| Formula | Symmetry | System | Functional | Remark | ε(1+/0) − Ev [eV] | Ec − ε(1+/0) [eV] |
|---|---|---|---|---|---|---|
| pseudowollastonite (CaSiO3) | C2/c | V_{O} center, frac. coords [0.15, 0.15, 0.19], Wyckoff symbol 8f | DD-RSH-CAM | further charges may be stable | 4.80 | 4.13 |